According to r2SCAN+U, VAg3F6 (C2/m) (remark: the magnetic order is undecided) has a net spin moment of 0.20 μB per atom.
At the PBE level, MnFe2As3 (P63/mcm) shows a net spin moment of 0.00 μB per atom.
According to r2SCAN+U+rVV10, N2O2CoF4 (Cm) has a heat of formation of -1.16 eV atom⁻¹.
According to PBE0, PdNa2H4 (I4/mmm) has a V/N of 13.2 Å3/atom.
At the r2SCAN level, Al3Zn3Lu4Eu2 (I4/mmm) shows a bulk modulus K of 57 GPa.
At the r2SCAN+rVV10 level, Fr2GeTe5 (I4/mcm) (no spin) shows a heat of formation of -0.57 eV atom⁻¹.
According to HSE06, LiH4BO4 (I-4) has a calculated smallest direct band-gap energy E_g,dir of 7.21 eV.
At the r2SCAN level, AgHgAuS2 (P21) (no spin) shows a shear modulus μ of 13 GPa and a Young's modulus (Y) of 37 GPa.